First-principles data

According to PBE, Cr2FeRuN (P4/mmm) (at 3 GPa) has an atomic volume of 11 A^3/atom.